Simulation summary

* substitutional W on Ti sites at the (131) twin boundary of C54-TiSi2, substituting for Ti 1.0 Å from the boundary plane, one solute atom per 0.73 nm², with a the shortest axis and c the longest: r²SCAN (remark: not checked against measurements) E_seg vs. substitutional solute in bulk TiSi2 (E_seg < 0: segregation favored) 0.28 eV